Crystal & Case & Method & Remark & Result \\
\hline
outward diffusion of H at the Pd(111) surface & the most weakly bound atom of an adsorbed layer of 10.1 H atoms/nm² (6 per cell), with the others left on the surface, from its most stable site up to 2.15 Å deep to that on the surface & r2SCAN+rVV10 on rescaled rev-vdW-DF2 geometries & not checked against measurements & overall electronic energy barrier (w/o ZPVE) 0.03 eV \\
fluorinated monoclinic HfO2(-111), with 18.3 F per nm² & etch step *HfF4 + *O + HF(g) + HF(g) → *HfF4-F + *O-H + HF(g) (HF splitting its H-F bond over HfF4 and O, with a second HF as the proton's relay), at a site where one Hf atom starts bonded to O at 1.96, O at 1.98, O at 2.22, F at 2.01, F at 2.05, F at 2.14, F at 2.34 Å, 1.31 nm² cell & r2SCAN+rVV10 & not checked against measurements; a better way to the gas may need less; the surface is metastable, as it has a lower form & overall activation barrier including product desorption (maximum energy increase from any state to a subsequent one) 1.80 eV \\